DFT-r2SCAN run on Ga7P2Sb5 (Cm), Sn substituting for Ga (site 1 of 7), 1 in 21 finished: substitution energy E_sub = 1.25 eV
SevenNet-0 (machine-learned potential) run on Hg4S3Se (P3m1), Sb_{Se} center (site 2 of 2), 1 out of 6 finished: substitution energy E_sub = 0.64 eV
DFT (LDA) run on ZrScS (P4/nmm), In_{Sc} center, 1 out of 8 (remark: doubtful: it includes the strain energy of another functional's geometry) finished: substitution energy E_sub = 2.42 eV
vdW-DF3-opt1 run on fluorite-type CoSi2 (Fm-3m), Ir substituting for Si, 1 in 32 (remark: doubtful) finished: substitution energy E_sub = 0.97 eV